First-principles data

Calculations on a (110) slab of TiWCr2N2 (space group #99) (6.2 Å thick film) with PET-OMat-S (machine-learned potential) yield a surface energy γ of 1.7 J m⁻².
Calculations on FrLuS2 (space group R-3m) with HSE yield a cell parameter a of 4.037 Å, a lattice constant c of 24.45 Å, a calculated density of 6.671 g/cm3, a mean nearest-neighbour (NN) spacing of 2.932 Å and a mean separation ⟨d⟩ between lutetium and its 6 closest neighbors of 2.734 Å.
Calculations on a (11-20) slab of Eu2PBr (space group #166) (6.3 Å thick film) with r²SCAN yield an electron work function of 2.7 eV.
Calculations on a (100) slab of BaRh2Zn2 (space group #139) (9.0 Å thick film) with vdW-DF3-opt2 yield a DOS within ~0.2 eV of EF of 0.637 states/eV per atom.
Calculations on Y3AsS2 (space group P-3m1) with HSE (remark: doubtful: it includes the strain energy of another functional's geometry) yield an enthalpy of formation of -2.1 eV atom⁻¹.
With GGA-PBEsol, we obtain for Bi substituting for Pb (site 3 of 3) in Pb3HfZr2O9 (space group P3m1) (1 in 9) a substitution energy of 1.9 eV.
With r²SCAN, we obtain for In substituting for Ti in baddeleyite-type TiO2 (space group P21/c) (1 in 8) a cell parameter a of 4.878 Å, a b lattice parameter of 4.900 Å, a lattice constant c of 5.102 Å, a ⟨d⟩ from the doped site to its 7 NNs of 2.169 Å and a relative change in volume per atom of 3.624 %.
Calculations on neutral Vac_Br in ordered GaTeBr0.5I0.5 (space group #8) (36-site supercell) with r2SCAN+D3(BJ) yield a calculated widest DOS gap near the Fermi level EF of 0.858 eV and a calculated E_gap (HOMO-LUMO) of 0.858 eV.
With r²SCAN, we obtain for Ca2SnTe3 (space group #71) an arithmetic mean of the Voigt and Reuss shear moduli of 25.17 GPa, a Young's modulus (Voigt–Reuss–Hill average) of 62.73 GPa, a ν (Hill average) of 0.246, a longitudinal sound speed in the polycrystalline material of 3.898 km/s, an aggregate shear-wave velocity VS of 2.262 km/s and a ΘD (elastic) of 233.7 K.
Calculations on LiMn2Rh3 (space group #123) with optB88-vdW yield a magnetization M of 1.2 Bohr magnetons per atom.
With GGA-PBEsol, we obtain for FeMn2Co3Pt4 (space group Amm2) a magnetization M of 1.6 Bohr magnetons per atom.
With GGA-PBEsol, we obtain for MoRu2Al (space group #123) a mean atomic volume of 14 Å^3/atom.
With HSE03, we obtain for the (001) surface of AlNbO4 (space group P2/c) (9.7 Å film) a conduction band minimum below the vacuum level of 3.6 eV.
Calculations on a (11-20) slab of Th2N2Se (space group #164) (8.0 Å thick film) with HSE yield a conduction band minimum below the vacuum level of 2.0 eV.
With HSE12s, we obtain for a 2D sheet of Sb2S3 (space group #2) (N = 2 layers) an ionisation energy of 6.1 eV.
Calculations on a neutral K vacancy in K2GeCl6 (space group I4/m) (36-atom cell) with GGA-PBEsol (remark: doubtful) yield a total magnetic moment per cell of 0.383 μ_B and a maximum spin magnetic moment on a single atom of 0.016 μ_B.
Calculations on a (110) slab of ScHfZn2 (space group #123) (4.6 Å thick film) with GGA-PBEsol yield a DOS within ~0.2 eV of EF of 1.342 states/eV per atom.
Calculations on a (11-20) slab of ordered Zr2CTe0.5Se0.5 (space group #187) (5.2 Å thick film) with MACE-MPA-0 (machine-learned potential) yield a surface energy γ of 1.6 J m⁻².
With r²SCAN, we obtain for the (101) surface of LaY5Al4 (space group P4/mmm) (10.5 Å film) an electron work function of 3.5 eV.
With GGA-PBEsol, we obtain for Ba3Sr3Sn2PbGe3 (space group #5) an enthalpy of formation of -0.7 eV atom⁻¹.
Calculations on Mg3Y3CuSi2 (space group P-62m) with r2SCAN+SOC yield a DOS within ~0.4 eV of EF of 0.327 states/eV per atom.
Calculations on a (10-10) slab of MgSc4PtCu2 (space group #166) (5.4 Å thick film) with r2SCAN+D3(BJ)-ATM (remark: doubtful: it includes the strain energy of another functional's geometry) yield a surface energy γ of 1.6 J m⁻².
With HISS, we obtain for a (010) slab of Ti4Ir3 (space group #2) (11.5 Å thick film) a calculated energy gap of 0.0 eV.
With r²SCAN, we obtain for neutral Cu_Ag (next to 9 Ag and 3 Cu) in Ag8Cu (space group #162) (supercell size: 27 atoms, chemical potential limit: Cu-rich) an E_f of 0.4 eV.
With HISS, we obtain for a (11-20) slab of Na2TiTeO6 (space group #148) (8.1 Å thick film) a calculated energy gap of 4.4 eV.
Calculations on neutral Ni_Nb in NbNi5 (space group #216) (24-site supercell) with r2SCAN+rVV10 yield a DOS within ~0.4 eV of EF of 1.030 states/eV per atom, a spin polarisation near the Fermi level of -37.18 %, a total magnetic moment per cell of 6.806 μ_B and a maximum spin magnetic moment on a single atom of 0.999 μ_B.
With r2SCAN+rVV10, we obtain for CoCl3 (space group C2/m) a mean atomic volume of 20 Å^3/atom.
Calculations on Mo substituting for Nb (site 3 of 3) in Nb5V (space group C2/m) (1 in 20) with r²SCAN yield a DOS within ~0.4 eV of EF of 1.336 states/eV per atom.
With HSE, we obtain for InGa5P4As2 (space group C222) a calculated widest DOS gap near the Fermi level EF of 1.882 eV and a calculated E_gap (HOMO-LUMO) of 1.882 eV.
Calculations on Zn_Ni in ScNi2 (space group #227) (x_Zn = 3.12%) with GGA-PBEsol yield a DOS within ~0.4 eV of EF of 0.775 states/eV per atom.
With GGA-PBEsol, we obtain for a (101) slab of Hf2PdH2 (space group #139) (9.2 Å thick film) a DOS within ~0.2 eV of EF of 0.677 states/eV per atom.
Calculations on MgGa12 (space group Im-3) with OFR2 yield a DOS within ~0.4 eV of EF of 0.373 states/eV per atom.